DFT results

- Si (001) (2×1 phase, H-capped elsewhere), gain peak (mostly the Ge-H stretch of GeH bonded to Ge and two Si) in the infrared difference spectrum (after less before, reacting groups only, field normal to the surface, 20 cm-1 line width) of the step AsH3(g) → AsH2* + H* (at the two atoms of one dimer (bare Ge and bare Ge)), 2.4 nm² supercell: r²SCAN+rVV10 (remark: not checked against measurements; this method's intensities are noisy on Si and Ge, and weak ones by twofold or more; the product may have lower forms) per-cell gain in infrared absorption intensity, given as that of one equally tall line 22 km/mol
- (101)-oriented alpha-cristobalite SiO2 with 4.9 Q3 Si-OH surface sites per nm², gain peak (mostly the O-H stretch of OH bonded to Si) in the infrared difference spectrum (after less before, reacting groups only, field normal to the surface, 20 cm-1 line width) of the step O-H* + Hf(OMe)4 → O-Hf(OMe)3* + MeOH, 1.6 nm² supercell: r²SCAN+rVV10 (remark: not checked against measurements; the product may have lower forms) per-cell gain in infrared absorption intensity, given as that of one equally tall line 7.1 km/mol
- β-Si3N4(0001) with 6.0 NH2/nm² and 6.0 NH/nm², gain peak (mostly the symmetric N-H stretch of weakly hydrogen-bonded NH2 bonded to Si) in the infrared difference spectrum (after less before, reacting groups only, field normal to the surface, 20 cm-1 line width) of the step N-H* + SiMe2(NMe2)2 → N-SiMe(NMe2)2* + CH4, 1.5 nm² supercell: r²SCAN+rVV10 (remark: not checked against measurements; the product may have lower forms) per-cell gain in infrared absorption intensity, given as that of one equally tall line 22 km/mol
- hydroxylated α-Al2O3(0001) with a bridging OH density of 15.3 nm⁻², gain peak (mostly the C-H stretch of CH bonded to two C) in the infrared difference spectrum (after less before, reacting groups only, field normal to the surface, 20 cm-1 line width) of the step O-H* + Hf(MeCp)2Me(OMe) → O-Hf(MeCp)2(OMe)* + CH4, 1.4 nm² supercell: r²SCAN+rVV10 (remark: not checked against measurements; the product may have lower forms) per-cell gain in infrared absorption intensity, given as that of one equally tall line 12 km/mol
- H/Ge(110) (H-capped everywhere but the reacting site), gain peak (mostly the symmetric C-H stretch of CH3 bonded to Si) in the infrared difference spectrum (after less before, reacting groups only, field normal to the surface, 20 cm-1 line width) of the step SiH3CH3(g) → SiH2CH3* + H* (at two bonded surface atoms (bare Ge and bare Ge)), 1.4 nm² supercell: r²SCAN+rVV10 (remark: not checked against measurements; this method's intensities are noisy on Si and Ge, and weak ones by twofold or more; the product may have lower forms) per-cell gain in infrared absorption intensity, given as that of one equally tall line 1.7 km/mol
- hydroxyl-terminated monoclinic HfO2(-111) with 2.3 terminal and 2.3 bridged OH per nm², gain peak (mostly the wag of CH2 bonded to C and S) in the infrared difference spectrum (after less before, reacting groups only, field normal to the surface, 20 cm-1 line width) of the step OH* + EtSH → SEt* + H2O, 1.3 nm² supercell: r²SCAN+rVV10 (remark: not checked against measurements; the product may have lower forms) per-cell gain in infrared absorption intensity, given as that of one equally tall line 4.9 km/mol